formula & system & functional & remark & ΔBE(F 1s) vs. F bonded to Cl at 1.71 Å in ClF₃(g) [eV] \\
\hline
surface-fluorinated monoclinic HfO₂(001) bearing 7.6 bridging fluorine atoms per square nanometer & F atom (bonded to Cl, and to Hf of the surface) of intact adsorbed ClF3, coverage 0.95 per nm² & HSE06 ΔSCF on r²SCAN+rVV10 geometries & not checked against measurements; one of several forms of this termination; the surface is metastable, as it has a lower form; at best metastable, as a reacted form is lower; less sure, as electrons probably drifted into a level that the hole pulls down & -0.66 \\